α-Al<sub>2</sub>O<sub>3</sub> [R-3c], complex formed by a germanium-for-aluminum substitution and a chlorine-for-oxygen substitution, charge -2, atom: Al with 4 O at 1.84 to 2.37 Å, 2.5 Å from the defect
functional: r2SCAN
Bader charge of Al (ground state): 2.41 e
change in the Bader charge of Al (from the perfect crystal): -0.11 e